## MgO in Fm-3m, Sc on Mg's site next to a vacancy of Mg, charge 0, spin 1/2, about Cs symmetry, nucleus: Mg with 6 O at 2.01 to 2.22 Å, 2.22 Å from the atom with the most spin
r²SCAN on HSE06 geometries results
remark: HSE06, which gave the structure, may spread the hole too far; the isotropic part lacks core polarization
isotropic ²⁵Mg hyperfine coupling a: 4.27 MHz
axial ²⁵Mg hyperfine coupling b (A∥ = a + 2b): -0.63 MHz